r2SCAN on HSE06 geometries gives vanadium incorporated on the Si sublattice neighboring F incorporated on the C sublattice in 4H-silicon carbide (4H polytype, charge 0, spin 1, on the hexagonal site of Si and the quasi-cubic site of C, about Cs symmetry, nucleus: Si with 4 C at 1.87 to 1.90 Å, 3.16 Å from the atom with the most spin, mean of 2 alike) a net spin within the atom's Voronoi cell of 0.007 electrons.
PBEsol on HSE06 geometries predicts that the Sn-S pair (Sn_Hf–S_O) in monoclinic hafnium oxide (charge +1, spin 1/2, on the O site with 3 Hf at a mean 2.08 Å, about C1 symmetry, nucleus: Hf with 7 O at 2.05 to 2.31 Å and 1 S at 2.88 Å, 2.88 Å from the atom with the most spin) (remark: this charge is never the stable one) has a net spin within the atom's Voronoi cell of -0.006 electrons.
r2SCAN on HSE06 geometries predicts that the N-C pair (N_O–C_O) in HZO (space group Pc) (polar orthorhombic phase, Hf and Zr in alternate (001) planes, charge 0, spin 1/2, on the O site with 2 Hf and 2 Zr at a mean 2.19 Å and the O site with 2 Hf and 2 Zr at a mean 2.19 Å, about C1 symmetry, nucleus: Hf with 6 O at 2.07 to 2.22 Å and 1 C at 2.38 Å, 2.38 Å from the atom with the most spin) has a net spin within the atom's Voronoi cell of 0.057 electrons.